Calculated properties

formula; symmetry; theory; result
PrKP₄O₁₂; P2₁; r2SCAN; "avg. Bader charge (K) 0.90 e; avg. Bader charge (Pr) 2.43 e; avg. Bader charge (P) 3.88 e; avg. Bader charge (O) -1.57 e"
Fe₂La₂Ge₂C; C2/m; r2SCAN; "avg. Bader charge (La) 1.55 e; avg. Bader charge (Fe) 0.19 e; avg. Bader charge (Ge) -1.01 e; avg. Bader charge (C) -1.47 e"
Fe2As2O7·2H2O; P21/c; r2SCAN+U; "avg. Bader charge (Fe) 1.55 e; avg. Bader charge (H) 0.63 e; avg. Bader charge (As) 2.82 e; avg. Bader charge (O) -1.25 e"
Cu2Ti3Sb(PO4)6; R3; r2SCAN+U; "avg. Bader charge (Cu) 0.82 e; avg. Bader charge (Ti) 2.40 e; avg. Bader charge (Sb) 3.27 e; avg. Bader charge (P) 3.91 e; avg. Bader charge (O) -1.48 e"
U3Si2; P4/mbm; r2SCAN; "avg. Bader charge (U) 0.82 e; avg. Bader charge (Si) -1.22 e"
NiFe₂ScC; P4/mmm; r2SCAN; "avg. Bader charge (Sc) 1.52 e; avg. Bader charge (Fe) 0.07 e; avg. Bader charge (Ni) -0.25 e; avg. Bader charge (C) -1.41 e"
PdSr₂Na₃O₆; C2/m; r2SCAN; "avg. Bader charge (Na) 0.86 e; avg. Bader charge (Sr) 1.56 e; avg. Bader charge (Pd) 1.51 e; avg. Bader charge (O) -1.20 e"
lanthanum oxyorthosilicate (La₂SiO₅); C2/c; r2SCAN; "avg. Bader charge (La) 2.20 e; avg. Bader charge (Si) 3.30 e; avg. Bader charge (O) -1.54 e"
Mo₅P₄; I4/m; r2SCAN; "avg. Bader charge (Mo) 0.65 e; avg. Bader charge (P) -0.81 e"
ZnIrRh₂; Cm; r2SCAN; "avg. Bader charge (Rh) -0.11 e; avg. Bader charge (Ir) -0.31 e; avg. Bader charge (Zn) 0.53 e"
RhSr₃P₂; Pnma; r2SCAN+rVV10; "avg. Bader charge (Sr) 1.33 e; avg. Bader charge (Rh) -0.80 e; avg. Bader charge (P) -1.59 e"
Tl₂KBr₄; P2/m; r2SCAN+rVV10; "avg. Bader charge (K) 0.84 e; avg. Bader charge (Tl) 0.79 e; avg. Bader charge (Br) -0.60 e"